First-principles data

Calculations on ZnBaSe<sub>2</sub> (P4<sub>2</sub>/m, no. 84) with HSE06 yield a calculated largest energy gap near the Fermi level of 2.839 eV and a calculated energy gap between occupied and unoccupied states of 2.839 eV.

Calculations on indium disilicate (In<sub>2</sub>Si<sub>2</sub>O<sub>7</sub>) (C2/m, no. 12) with DD-r²SCANH yield a calculated largest energy gap near the Fermi level of 6.425 eV and a calculated energy gap between occupied and unoccupied states of 6.425 eV.